Crystal & Symmetry & System & Theory & Theoretical smallest direct gap [eV] \\
\hline
C$_{10}$H$_4$N$_2$S$_2$ & P-1 & +1% equibiaxial strain in (010) & LDA & 2.219 \\
Sr3AlO4F & I4/mcm & - & HSE06 & 6.280 \\
Ge7 Si1 & P-4m2 & - & GLLB-SC & 0.653 \\
Sr4GeS5 & I4/m & - & MS-PBEl & 2.053 \\